Computed values

DFT-r2SCAN predicts that the (11-20) facet of BaNi2Si (space group P63/mmc, no. 194) (film 10.0 angstroms in thickness) has a vacuum work function of 2.7 eV.
SevenNet-l3i5 (machine-learned potential) gives the (110) facet of Li2ZnSi (space group F-43m, no. 216) (film 8.5 angstroms in thickness) an E_surf of 0.4 J m⁻².
DFT-r2SCAN predicts that neutral antisite tin on the antimony sublattice in La3SnSb2 (space group Immm, no. 71) (30-atom simulation cell, with respect to the elemental phases) has a defect formation energy of 1.7 eV.
DFT-PBEsol gives the (101) facet of SrBe2N2 (space group I4/mcm, no. 140) (film 8.9 angstroms in thickness) an ionization potential of 3.8 eV.
PET-OMAD-S (machine-learned potential) predicts that GaAl4N2As3 (space group R3m) has an average volume per atom of 18 Å³ per atom.
PET-MAD-S 1.6 (machine-learned potential) gives Y2Pt6Si (space group R-3m, no. 166) a single-crystal elastic constant C44 of 43.18 GPa, an isotropic Poisson ratio (VRH) of 0.366, a polycrystalline longitudinal elastic wave velocity v_l of 3.924 km s⁻¹, a v_t (polycrystal) of 1.805 km s⁻¹ and a Debye temperature Θ_D from the average sound velocity of 232.1 K.
DFT-PBEsol gives WC-type ZrSe a DOS within ~0.4 eV of E_F of 0.196 states/eV per atom.
LDA+U predicts that lithium substituting for titanium in tetragonal strontium titanate (substituted fraction x = 1/8) (remark: doubtful: the moment doesn't fit the electron count, so bands are partly filled on this k-mesh) has a M_tot per cell of 1.2 Bohr magnetons and a largest single-site spin moment (m_max) of 0.178 Bohr magnetons.
HSE12s predicts that the (110) facet of TiVRuSn (space group F-43m, no. 216) (film 11.1 angstroms in thickness) has a DOS within ~0.2 eV of E_F of 0.116 states/eV per atom, a degree of spin polarisation around E_F of 95.50 % and a largest single-site spin moment (m_max) of 2.758 Bohr magnetons.
r2SCAN+D3(BJ) gives Lu substituting for Sr in Ruddlesden-Popper Sr2TiO4 (space group I4/mmm) (1 in 10) (remark: doubtful) a M_tot per cell of 0.111 Bohr magnetons and a largest single-site spin moment (m_max) of 0.017 Bohr magnetons.
DFT-PBEsol gives a neutral vacant aluminum site in Zn7Al (space group P-6m2, no. 187) (48-atom supercell, Zn-rich conditions) a defect formation energy of 0.4 eV.
DFT-PBEsol gives tantalum substituting for titanium in Ti2GaC MAX phase (substituted fraction x = 1/16) a DOS within ~0.4 eV of E_F of 0.369 states/eV per atom.
DFT-r2SCAN gives a neutral Ca-on-Cd antisite in Cs2CaCd2Te4 (space group C2/m) (36-atom cell, from the pure elements) a defect formation energy of -2.0 eV.
HSE06+D3 predicts that a 2D sheet of LiCdI3 (space group C2/m, no. 12) (1-layer) has a cleavage energy E_cl of 0.1 J m⁻².
SevenNet-l3i5 (machine-learned potential) gives aluminum substituting for gallium (site 2 of 6) in Ga6As5Sb (space group Pm, no. 6) (substituted fraction x = 1/24) an energy of substitution of -0.3 eV.
optB88-vdW predicts that the (10-10) facet of Y2Rh3Si (space group P63/mmc, no. 194) (film 14.2 angstroms in thickness) (remark: doubtful: it includes the strain energy of another functional's geometry) has an E_surf of 1.9 J m⁻².